{"compound": "(100) Cs3TaO4 surface", "space_group": "I-42m", "system": "12.2 Å thick film", "method": "DFT (r2SCAN)", "ionisation energy [eV]": 4.6}